Simulation summary

Formula; Symmetry; System; Method; Remark; Result
α-Al2O3; R-3c; Ge on Al's site next to Ge on Al's site, charge -1, spin 1/2, about C1 symmetry, nucleus: O with 3 Al at 1.81 to 1.97 Å and 1 Ge at 1.97 Å, 1.97 Å from the atom with the most spin; PBEsol on HSE06 geometries; this charge is never the stable one; "isotropic hyperfine interaction with the oxygen-17 nucleus -99.5 MHz; electron–nuclear dipolar coupling constant T for ¹⁷O (A∥ = A_iso + 2T) -17.1 MHz; ¹⁷O quadrupole coupling constant 2.27 MHz; spin density integrated over the atom's Voronoi cell 0.107 electrons"
baddeleyite (zirconia); -; O interstitial complexed with Ti incorporated on the Zr sublattice, charge +1, spin 1/2, about C1 symmetry, nucleus: O with 1 O at 1.35 Å, 1 Ti at 2.11 Å and 2 Zr at 2.37 to 2.42 Å, 1.35 Å from the atom with the most spin; r²SCAN on HSE06 geometries; in a test radical the isotropic part was over 25% off the all-electron value; "isotropic hyperfine interaction with the oxygen-17 nucleus -34.5 MHz; electron–nuclear dipolar coupling constant T for ¹⁷O (A∥ = A_iso + 2T) -43.6 MHz"
baddeleyite-type hafnium oxide; -; H interstitial complexed with Sc incorporated on the Hf sublattice, charge +1, spin 1/2, about C1 symmetry, nucleus: O with 3 Hf at 2.02 to 2.21 Å, 2.74 Å from the atom with the most spin; DD-PBE0 on HSE06 geometries; -; "isotropic hyperfine interaction with the oxygen-17 nucleus -9.23 MHz; electron–nuclear dipolar coupling constant T for ¹⁷O (A∥ = A_iso + 2T) -10.1 MHz; ¹⁷O quadrupole coupling constant -0.99 MHz; spin density integrated over the atom's Voronoi cell 0.058 electrons"